First-principles data

Q: What does r²SCAN give for a (10-10) slab of As1 K1 Sn1 in P63mc, #186 (3.6 Å thick)?
A: The EA is 3.67 eV.

Task: estimate the HSEsol result for Bi1 I2 Sb1 Se2 in P21/m, #11.
Answer: theoretical direct band gap 1.928 eV

Task: estimate the r²SCAN result for Hf1 N6 Zr5 in P-6m2, #187.
Answer: E_form -1.95 eV per atom

Q: What does PBEsol give for a (100) slab of Ag3 P1 S4 in Pmn21, #31 (7.5 Å thick)?
A: The ionisation energy is 5.72 eV.